Simulation summary

## Ag<sub>2</sub>Pd<sub>3</sub>Sn (space group P2/m), substitutional Zn on the Pd site (ZnPd) (next to 6 Ag, 4 Pd and 2 Sn), 1 out of 12
HSE06 results
substitution energy: 0.65 eV

## bcc Ta, substitutional Co impurity (CoTa), 1 out of 32
PBEsol results
remark: doubtful
substitution energy: -0.03 eV

## Ge<sub>3</sub>Hf<sub>3</sub>N<sub>8</sub> (space group C2), substitutional Si on the Ge site (SiGe) (site 1 of 2), 1 out of 6
BEEF-vdW results
remark: doubtful: it includes the strain energy of another functional's geometry
substitution energy: -1.87 eV

## NbV<sub>4</sub>Zr (space group F-43m), substitutional Ti on the Zr site (Ti<sub>Zr</sub>), 1 out of 4
PBEsol results
substitution energy: -0.04 eV

## Cd6S5Se (space group P2/m), Br substituting for S (site 3 of 3), 1 in 10
AM05 results
remark: doubtful: it includes the strain energy of another functional's geometry
substitution energy: -0.44 eV

## La<sub>2</sub>MgOY (space group P4/mmm), substitutional F on the O site (FO), 1 out of 6
SevenNet-l3i5 (machine-learned potential) results
substitution energy: 0.32 eV

## CsHP (space group P1), substitutional K on the Cs site (KCs) (10-fold site), 1 out of 12
PET-OMAD-S (machine-learned potential) results
substitution energy: 0.22 eV

## zircon O<sub>4</sub>ScV, substitutional Ir on the Sc site (Ir<sub>Sc</sub>), 1 out of 6
r2SCAN+rVV10 results
substitution energy: 10.21 eV

## GeRhSi<sub>2</sub>Sr (space group I4mm), substitutional Ga on the Si site (GaSi), 1 out of 10
HSE06 results
substitution energy: 0.04 eV

## Ta4NiAl (space group P4/mcc), Ge substituting for Al, 1 in 4
PBEsol results
substitution energy: -1.00 eV

## CaZn3Ga (space group I4mm), Hg substituting for Ga, 1 in 5
PBEsol results
substitution energy: 0.24 eV

## La5As4S (space group Fmmm), Bi substituting for As (site 1 of 2), 1 in 12
HSE06 results
substitution energy: 1.58 eV